{"compound": "*CH3CHOH → *CH3CHO + *H over Ir(111)", "method": "harmonic transition-state theory on optB88-vdW//rev-vdW-DF2", "remark": "the same calculation in rev-vdW-DF2 missed its lab check on barriers", "log10 of the forward rate constant in s⁻¹ (200 °C)": 7.1, "log10 of the forward rate constant in s⁻¹ (300 °C)": 8.1, "log10 of the forward rate constant in s⁻¹ (400 °C)": 8.8, "log10 of the backward rate constant in s⁻¹ (300 °C, per site at unit coverages)": 7.0}
{"compound": "reaction N2H4* → 2 NH2* on N-terminated ε-TaN(10-11)", "method": "harmonic transition-state theory on r2SCAN+rVV10//rev-vdW-DF2", "remark": "the same calculation in rev-vdW-DF2 missed its lab check on barriers", "log10 of the forward rate constant in s⁻¹ (200 °C)": 10.5, "log10 of the forward rate constant in s⁻¹ (300 °C)": 11.0, "log10 of the forward rate constant in s⁻¹ (400 °C)": 11.4, "log10 of the backward rate constant in s⁻¹ (300 °C, per site at unit coverages)": -24.9, "log10 of the reaction probability per collision from the gas (300 °C)": 0.0}
{"compound": "the reaction Si2H6* → 2 SiH3* on Ru/Si-terminated CsCl-type RuSi(110)", "method": "harmonic transition-state theory on rev-vdW-DF2", "remark": "this method missed its lab check on barriers; an adsorbate has partly split; it probably has a faster way to split", "log10 of the forward rate constant in s⁻¹ (200 °C)": 3.7, "log10 of the forward rate constant in s⁻¹ (300 °C)": 5.4, "log10 of the forward rate constant in s⁻¹ (400 °C)": 6.7}
{"compound": "dissociation step CHCC(a) → CH(a) + C2(a) on the Si-terminated CoSi2(111) slab with extra Si preadsorbed at an areal density of 16.1 nm⁻²", "system": "surface cell area 1.12 nm²", "method": "harmonic transition-state theory on optB88-vdW//rev-vdW-DF2", "remark": "the same calculation in rev-vdW-DF2 missed its lab check on clean surfaces' barriers; the barrier may be too high, as the path starts above the reactants' lowest state; the surface itself rearranges", "log10 of the forward rate constant in s⁻¹ (200 °C)": -13.9, "log10 of the forward rate constant in s⁻¹ (300 °C)": -9.2, "log10 of the forward rate constant in s⁻¹ (400 °C)": -6.0}